DFT results

DFT (PBEsol) run on YSc2InN4 in I4/mmm finished: arithmetic mean of the Voigt and Reuss shear moduli = 122.2 GPa, Young's modulus (Voigt–Reuss–Hill average) = 301.8 GPa, second-order elastic constant C11 = 342.1 GPa, second-order elastic constant C12 = 100.2 GPa, second-order elastic constant C13 = 120.2 GPa
DFT (LDA) run on tetragonal MgC₂ (magnesium dicarbide) in I4/mmm, point defect P_C, 1 in 16 (remark: doubtful: it includes the strain energy of another functional's geometry) finished: substitutional energy = 0.68 eV
r2SCAN+rVV10 run on tetragonal YTi₂Ga₄ in I4/mmm finished: electronic DOS in a window of about ±0.4 eV centered on the Fermi energy = 0.687 states/eV per atom
DFT (PBEsol) run on tetragonal SrCdSi₃ in I4mm, (100) face, 4.6 Å film (remark: doubtful) finished: electronic DOS in a window of about ±0.2 eV centered on the Fermi energy = 0.394 states/eV per atom
DFT (PBEsol) run on AuCuAl4 in Cmme, (110) surface, 8.8 Å film (remark: doubtful) finished: electronic density of states at the Fermi level N(EF) = 0.299 states/eV per atom
vdW-DF-cx run on SrCa5 in C2/m, La substituting for Sr, 1 in 6 finished: electronic DOS in a window of about ±0.4 eV centered on the Fermi energy = 1.169 states/eV per atom
DFT (PBE) run on monoclinic PdNiSi₂ in P2₁/m, (010) face, 6.8 Å film finished: surface energy γ = 1.51 J/m2
PET-MAD-S 1.6+D3(BJ) (machine-learned potential) run on orthorhombic ordered W₀.₅Mo₀.₅S₂ in Pmma, 2D form, 4 layers finished: cleaving energy = 0.52 J/m2
PET-OMat-S (machine-learned potential) run on rhombohedral K₃Au₃Sb₂ in R3̄m, point defect Zn_Au, 1 in 12 finished: substitutional energy = 0.48 eV
r2SCAN+rVV10 run on eta-AuSn₄ in Ccce, (001) face, 13.1 Å film finished: work function Φ = 4.41 eV
MACE-MPA-0 (machine-learned potential) run on Nb₂CSn MAX phase, point defect Cl_C, 1 in 8 finished: substitutional energy = 2.88 eV
rev-vdW-DF2 run on monoclinic TiSnSSe₃ in Pm, 2D form, 1 layer finished: work function Φ = 5.90 eV
vdW-DF-C09 run on monoclinic TaNbO₅ in Cm, (010) face, 3.8 Å film finished: VBM depth below vacuum = 6.55 eV
DFT (r2SCAN) run on rhombohedral Li₄TaBiNbVO₁₂ in R3 (remark: doubtful: it includes the strain energy of another functional's geometry) finished: heat of formation = -2.41 eV atom⁻¹
DFT (r2SCAN) run on TiWAl4 in Amm2 finished: heat of formation = -0.24 eV atom⁻¹
DFT (LDA) run on rhombohedral Ti₄C₃ in R3̄m, point defect P_C (6-fold site), 1 in 12 (remark: doubtful: it includes the strain energy of another functional's geometry) finished: substitutional energy = -1.53 eV
vdW-DF-C09 run on monoclinic Co₆Pd in C2/m, (100) face, 4.2 Å film finished: net magnetization = 1.59 μB/atom
DFT (LDA) run on orthorhombic ScHfCo₂In in Cmmm finished: theoretical density = 9.701 g/cc, average nearest-neighbor distance = 2.560 Å, cell length a = 9.663 Å, cell length b = 9.981 Å, c lattice constant = 3.238 Å, average bond length from Hf to its 6 closest atoms = 2.598 Å
DFT (LDA) run on orthorhombic Cu₃Al in Pmmn, (100) face, 6.3 Å film (remark: doubtful: it includes the strain energy of another functional's geometry) finished: surface energy γ = 1.69 J/m2
DFT (PBE) run on rhombohedral ordered Si₀.₅Ge₀.₃Sn₀.₂ in R3m finished: incompressibility = 61 GPa
AM05 run on monoclinic ordered W₀.₅Mo₀.₅Te₂ in Cm, 2D form, 2 layers (remark: doubtful) finished: EA = 3.76 eV
DFT (r2SCAN) run on tetragonal BaMoS₄ in I4₁/a, (001) face, 16.2 Å film finished: EA = 4.62 eV
DFT (PBE) run on InAl2N2As in P3m1 finished: electronic DOS in a window of about ±0.2 eV centered on the Fermi energy = 0.132 states/eV per atom
PW91 run on rhombohedral InBP₂ in R3m finished: electronic DOS in a window of about ±0.4 eV centered on the Fermi energy = 0.099 states/eV per atom
DFT (LDA) run on orthorhombic InAl₂P₃ in Imm2, (100) face, 4.0 Å film finished: VBM depth below vacuum = 6.06 eV
DFT (PBEsol) run on wurtzite gallium monophosphide in P6₃mc, (101̄0) face, 16.6 Å film finished: VBM depth below vacuum = 5.19 eV [experiment: GaP (F-43m): ionisation energy 5.86 eV]
DFT (PBEsol) run on orthorhombic K₃AuGe₄ in Pmmn finished: theoretical largest gap near EF = 0.728 eV, theoretical energy of the lowest unoccupied state relative to the highest occupied state = 0.728 eV
DFT (r2SCAN) run on C11b Hf₂Cu, (100) face, 6.3 Å film finished: electronic DOS in a window of about ±0.2 eV centered on the Fermi energy = 0.998 states/eV per atom
r2SCAN+rVV10 run on trigonal C₂Si in P3m1, (112̄0) face, 4.4 Å film finished: surface energy γ = 2.43 J/m2
DFT (r2SCAN) run on AlN (aluminium nitride), film, in (001) orientation,, about 8 Å thick, with Ga for the outermost Al finished: EA = 3.03 eV
DFT (PBEsol) run on TiLi in P4/nmm finished: cell length a = 2.788 Å, c lattice constant = 9.268 Å, theoretical density = 2.527 g/cc, average nearest-neighbor distance = 2.754 Å, average bond length from Ti to its 12 closest atoms = 2.888 Å
DFT (LDA) run on TaN in P-62m, (10-10) surface, 15.1 Å film finished: work function Φ = 4.26 eV [experiment: TaN (phase not stated): work function 4.3 eV (film, approximate, gate metal)]